When diamond (C) ((001) in-plane biaxial strain of -2%) is calculated with GW (G0W0@PBE), the theoretical band gap is 5.29 eV. Measurements on unstrained C (diamond, Fd-3m) find a band gap of 5.4 eV (298 K).
When Tm₆RhCo (Pmc2₁) is calculated with DFT (PBE), the energy of formation is -0.37 eV per atom.